{"compound": "Mg2SSe", "space_group": "P3m1", "system": "at 2 GPa", "method": "PBE", "change in volume [%]": -3.648}
{"compound": "tetragonal HfNbO4", "space_group": "P-4m2, no. 115", "system": "under 6 GPa pressure", "method": "PBE", "change in volume [%]": -3.112}
{"compound": "tetragonal InLiO", "space_group": "P4222, no. 93", "system": "under 8 GPa pressure", "method": "PBE", "change in volume [%]": -12.17}
{"compound": "tetragonal Sr2HfTiO6", "space_group": "P4/mmm, no. 123", "system": "under 12 GPa pressure", "method": "PBEsol", "change in volume [%]": -5.741}
{"compound": "tetragonal HfSn3O8", "space_group": "I-42m, no. 121", "system": "under 7.5 GPa pressure", "method": "r2SCAN", "change in volume [%]": -3.768}
{"compound": "rhombohedral Ba2MgB6O12", "space_group": "R-3, no. 148", "system": "under 4.5 GPa pressure", "method": "PBE", "change in volume [%]": -6.887}
{"compound": "LiZn3B", "space_group": "P6/mmm", "system": "at 12 GPa", "method": "PBE", "change in volume [%]": -12.57}
{"compound": "tetragonal WTeO6", "space_group": "P4/mmm, no. 123", "system": "under 5 GPa pressure", "method": "r2SCAN", "change in volume [%]": -2.046}